First-principles data

- K2CoSi4O10 in P-1, triclinic: r²SCAN+U other spins edge below the valence band top 0.65 eV, other spins edge above the conduction band bottom 0.05 eV
- FrK2Sb in Fm-3m, cubic: r²SCAN with spin–orbit coupling valence split off energy 0.57 eV, valence spin splitting 0.00 meV, valence spin splitting coefficient α 0.00 eV Å, conduction spin splitting 0.00 meV, conduction spin splitting coefficient α 0.00 eV Å
- BaPd5Ag7 in Imm2: DFT-r2SCAN unscreened plasma energy of free electrons 3.84 eV, least unscreened plasma energy over polarisations 3.56 eV, lowest plasmon 7.56 eV, plasmonic quality −ε1/ε2 at 633 nm 0.36, sunlight absorbed by an opaque piece 38 %, daylight through a 10 nm film 34 %
- Y2Pd9Sb in P4/mmm, tetragonal: DFT-r2SCAN (remark: metallic, and in good metals electrons carry most of the heat) bulk over shear modulus 2.43, longitudinal sound speed 4.67 km/s, transverse sound speed 2.41 km/s, mean sound speed 2.70 km/s, Debye temperature 313 K, minimum lattice thermal conductivity 0.80 W/(m K)